DFT results

We ran DFT (r2SCAN) on ordered PbS0.4Se0.6 in #166 (remark: doubtful) and found that its electron effective mass is 0.16 m_e. We ran DFT (r2SCAN) on CaBePH in P3m1 and found that its electron effective mass is 0.54 m_e. When Ba2CaB2O6 in #166 is calculated with DFT (r2SCAN), the electron effective mass is 0.53 m_e. When Y4AsN3 in #221 is calculated with HSE12, the electron effective mass is 0.14 m_e.